[r2SCAN] Cu₂GaInS₄ (I4̄2m): pressure coefficient of the band gap dE_g/dP = 49.2 meV/GPa, calculated change in band gap per unit volumetric strain = -3.95 eV, calculated direct band gap deformation potential ∂E_g,dir/∂ln V = -3.95 eV, incompressibility K = 80.2 GPa
[r2SCAN+rVV10] C22H12MnO8 (P-1): pressure coefficient of the band gap dE_g/dP = -195 meV/GPa, calculated change in band gap per unit volumetric strain = 4.43 eV, calculated direct band gap deformation potential ∂E_g,dir/∂ln V = 4.31 eV, logarithmic volume derivative of the magnetic moment = 0.00, incompressibility K = 22.8 GPa
[r2SCAN] Ca₂LaN₄V (Pmn2₁): pressure coefficient of the band gap dE_g/dP = 7.0 meV/GPa, calculated change in band gap per unit volumetric strain = -0.71 eV, calculated direct band gap deformation potential ∂E_g,dir/∂ln V = -0.71 eV, incompressibility K = 100 GPa
[r2SCAN+rVV10] C14H11N3O2 (P-1): pressure coefficient of the band gap dE_g/dP = -50.4 meV/GPa, calculated change in band gap per unit volumetric strain = 0.52 eV, calculated direct band gap deformation potential ∂E_g,dir/∂ln V = 0.22 eV, incompressibility K = 10.3 GPa
[r2SCAN+U] Ba3CoMn2O9 (C2/m): pressure coefficient of the band gap dE_g/dP = -18.4 meV/GPa, calculated change in band gap per unit volumetric strain = 2.21 eV, calculated direct band gap deformation potential ∂E_g,dir/∂ln V = 1.85 eV, logarithmic volume derivative of the magnetic moment = 0.51, incompressibility K = 120 GPa
[r2SCAN+rVV10] C₁₂H₁₂BiBr₃N₂ (P1̄): pressure coefficient of the band gap dE_g/dP = -115 meV/GPa, calculated change in band gap per unit volumetric strain = 1.21 eV, calculated direct band gap deformation potential ∂E_g,dir/∂ln V = 1.21 eV, incompressibility K = 10.5 GPa
[r2SCAN] lithium tetrafluoroberyllate (R3̄): pressure coefficient of the band gap dE_g/dP = 70.7 meV/GPa, calculated change in band gap per unit volumetric strain = -3.82 eV, calculated direct band gap deformation potential ∂E_g,dir/∂ln V = -3.78 eV, incompressibility K = 54.0 GPa
[r2SCAN] Ag₃Ca₂O₆Ru (C2/m): pressure coefficient of the band gap dE_g/dP = -6.5 meV/GPa, calculated change in band gap per unit volumetric strain = 0.63 eV, calculated direct band gap deformation potential ∂E_g,dir/∂ln V = 0.63 eV, logarithmic volume derivative of the magnetic moment = 0.16, incompressibility K = 95.6 GPa
[r2SCAN] Ga₁₁NO₁₅ (P1): pressure coefficient of the band gap dE_g/dP = 36.4 meV/GPa, calculated change in band gap per unit volumetric strain = -7.17 eV, incompressibility K = 197 GPa
[r2SCAN+U+rVV10] cesium hexabromotungstate(V) (R3m): pressure coefficient of the band gap dE_g/dP = -126 meV/GPa, calculated change in band gap per unit volumetric strain = 1.39 eV, calculated direct band gap deformation potential ∂E_g,dir/∂ln V = 0.53 eV, logarithmic volume derivative of the magnetic moment = -0.05, incompressibility K = 11.0 GPa
[r2SCAN+U] Ta2MoO6 (P42/mnm): pressure coefficient of the band gap dE_g/dP = -0.7 meV/GPa, calculated change in band gap per unit volumetric strain = 0.17 eV, calculated direct band gap deformation potential ∂E_g,dir/∂ln V = -0.50 eV, logarithmic volume derivative of the magnetic moment = 0.21, incompressibility K = 227 GPa
[r2SCAN] Ag3AuIn3O8 (P-1): pressure coefficient of the band gap dE_g/dP = 13.7 meV/GPa, calculated change in band gap per unit volumetric strain = -1.20 eV, logarithmic volume derivative of the magnetic moment = -0.10, incompressibility K = 87.1 GPa
[r2SCAN+rVV10] C₈H₁₂ClCu (P1̄): pressure coefficient of the band gap dE_g/dP = -11.8 meV/GPa, calculated change in band gap per unit volumetric strain = 0.12 eV, calculated direct band gap deformation potential ∂E_g,dir/∂ln V = 0.08 eV, incompressibility K = 9.9 GPa
[r2SCAN+U] Zn2Mn(PO4)2 (P-1): pressure coefficient of the band gap dE_g/dP = 10.7 meV/GPa, calculated change in band gap per unit volumetric strain = -0.91 eV, calculated direct band gap deformation potential ∂E_g,dir/∂ln V = -0.78 eV, logarithmic volume derivative of the magnetic moment = 0.00, incompressibility K = 85.4 GPa
[r2SCAN+U] CoF₆Ru (R3̄): pressure coefficient of the band gap dE_g/dP = -7.1 meV/GPa, calculated change in band gap per unit volumetric strain = 0.23 eV, calculated direct band gap deformation potential ∂E_g,dir/∂ln V = 0.18 eV, logarithmic volume derivative of the magnetic moment = 0.06, incompressibility K = 32.4 GPa
[r2SCAN+U] BaF₅Ni (P2₁2₁2₁): pressure coefficient of the band gap dE_g/dP = -7.2 meV/GPa, calculated change in band gap per unit volumetric strain = 0.38 eV, calculated direct band gap deformation potential ∂E_g,dir/∂ln V = 0.21 eV, logarithmic volume derivative of the magnetic moment = 0.17, incompressibility K = 53.2 GPa